bare wurtzite ZnO(10-10), reaction ZnCl2(py)* + pyridine(g) → ZnCl2(py)2* (py = pyridine) at a top Zn atom (originally bonded to 3 O), 1.34 nm² cell | ωB97M-V//r2SCAN+rVV10 (remark: not checked against measurements; a state may be metastable) | reaction energy of the ligand's uptake -1.03 eV
amorphous HfF4, reaction Hf* + TMEDA(g) → Hf(TMEDA)* (TMEDA = tetramethylethylenediamine) at a top Hf atom (originally bonded to 6 F), A = 1.39 nm² per surface cell | RPBE//r2SCAN+rVV10 (remark: not checked against measurements; one site of one small amorphous model) | reaction energy of the ligand's uptake -0.07 eV
α-AlF3(01-12) with one added AlF3 unit, reaction Al* + F* + HI(g) → AlI* + HF(g) at the added Al atom (originally bonded to 5 F), 1.92 nm² cell | ωB97M-V//r2SCAN+rVV10 (remark: not checked against measurements) | reaction energy of the ligand's uptake 0.46 eV
fluorine-terminated m-HfO2(-111) with a F surface density of 18.3 nm⁻², reaction Hf(NMe2)2* + F* + Ga(NMe2)3(g) → Hf(NMe2)3* + GaF(NMe2)2(g) at a top Hf atom (originally bonded to already come out onto the surface, 6.3 Å from its site, and has 6 F), rebuilt surface structure, A_cell = 1.31 nm² | RPBE//r2SCAN+rVV10 (remark: not checked against measurements; the surface has many rebuilt forms, and lower ones may exist; the surface is metastable, as it has a lower form) | reaction energy of the ligand's uptake 0.30 eV